[DFT-r2SCAN] La3 Mo1 O6 (space group #12): volume = 16.4 Å³ per atom
[r2SCAN+rVV10] Cu3 Ge2 Sb5 (space group #217): volume = 20.9 Å³ per atom
[DFT-r2SCAN] Zr3O4NF (space group Amm2), (010) surface: IP = 6.83 eV
[DFT-r2SCAN] Gd2NbO5 (space group Pnma): calculated energy gap = 0.66 eV
[DFT-r2SCAN] (110)-oriented Heusler Co2FeGe surface: workfunction = 4.74 eV
[r2SCAN+rVV10] GeSe3S (space group P1): volume = 26.4 Å³ per atom
[DFT-r2SCAN] Sn4 Sr1 (space group #166): ΔH_f = -0.33 eV/atom
[r2SCAN+rVV10] Fe1 Ge1 Sc1 Se5 (space group #2): ΔH_f = -0.78 eV/atom
[r2SCAN+U] nickel metaborate (NiB2O4) (space group #15): ΔH_f = -2.26 eV/atom
[DFT-r2SCAN] Hf1 Pa1 W1 (space group #156): density ρ = 16.24 g/cm3, cohesive energy E_c = 6.68 eV/atom, total density of states (TDOS) at E_F = 1.227 per eV per atom
[DFT-r2SCAN] CoNiIr3In2 (space group P-1): density ρ = 13.84 g/cm3, decomposition energy ΔE_d (compound minus competing phases) = 35 meV/atom, cohesive energy E_c = 5.17 eV/atom, total density of states (TDOS) at E_F = 0.59 per eV per atom
[DFT-r2SCAN] Sc3GaN4 (space group P2/m): density ρ = 4.71 g/cm3, decomposition energy ΔE_d (compound minus competing phases) = 146 meV/atom, cohesive energy E_c = 5.91 eV/atom
[a test of r2SCAN+U's magnetic order (no splitting calculated)] Er8 Mn3 Mo5 O28 (space group #5): HSE06 mean altermagnetic band splitting = 0.000 eV
[DFT-r2SCAN] C2 Mn2 Si1 Ti1 (space group #194): B_0 = 197 GPa
[r2SCAN, by a search for non-collinear orders] Ag4 F14 Fe3 Li1 (space group #166): total magnetization from a noncollinear calculation = 0.00 μB per formula unit
[PBEsol+DMFT at 600 K with a fixed double counting, paramagnetic] Mn11 Mo2 Ti6 (space group #187), double counting: fixed, bands: pbesol, kelvin: 600: band gap of the paramagnetic state from DMFT = 0.0 eV, ratio of the DMFT effective mass to the band mass = 1.82, Sommerfeld coefficient γ per formula unit from DMFT = 168.9 mJ/(mol K²), maximum persistent local moment μ_loc (one Cartesian component, paramagnetic DMFT) = 0.90 μ_B, largest equal-time local moment ⟨m_z²⟩^(1/2) from dynamical mean-field theory (DMFT) = 2.27 μ_B
[DFT-HSE06] Al1 Ga1 In1 Mn1 O6 (space group #1): calculated energy gap = 3.00 eV
[DFT-r2SCAN] Hf1 V1 Zn2 (space group #156): largest local moment = 2.55 μ_B, magnetisation μ_0M = 0.00 T, Fermi-level spin polarization magnitude = 0.00 %
[r2SCAN+rVV10] La3NbS5 (space group Cm): ΔH_f = -2.20 eV/atom
[DFT-r2SCAN] (301)-oriented B1 Mn1 Rh1 surface (space group #62): workfunction = 4.18 eV
[DFT-r2SCAN] (10-11)-oriented Fe8 Si1 surface (space group #148): surface formation energy = 2.42 J/m²
[DFT-HSE06] Nb1 O4 W1 (space group #109): calculated energy gap = 0.00 eV
[DFT-HSE06] germanium disulfide (GeS2) (space group #137): calculated direct gap E_g^dir = 2.49 eV
[DFT-r2SCAN] N1 Ti3 (space group #180): density ρ = 4.74 g/cm3, decomposition energy ΔE_d (compound minus competing phases) = 76 meV/atom, cohesive energy E_c = 5.73 eV/atom, total density of states (TDOS) at E_F = 0.51 per eV per atom